Calculated properties

At the PBEsol level, ZrMoSi4C6 (Pmm2, no. 25) shows a bulk elastic modulus of 208 GPa. At the PBEsol level, Pb4CGe3 (P-4m2, no. 115) (-1.5% (001) biaxial strain) (remark: without LO-TO splitting) shows a highest-frequency Γ mode without LO–TO splitting of 385 cm^-1. According to r2SCAN, IrAgCu2 (P4/mmm, no. 123) (at 5 gigapascals) has a lowest zone-center optical phonon frequency (negative if imaginary) of 93.62 cm^-1. At the PBEsol level, ordered Al0.75Ga0.25N (P63mc, no. 186) shows a lattice thermal conductivity (κxx + κyy + κzz)/3 at room temperature of 115.0 W m-1 K-1, a κL perpendicular to c at room temperature of 113.3 W m-1 K-1, a c-axis component of the lattice thermal conductivity tensor at room temperature of 118.2 W m-1 K-1 and a directionally averaged lattice thermal conductivity at room temperature without isotope scattering of 119.4 W m-1 K-1.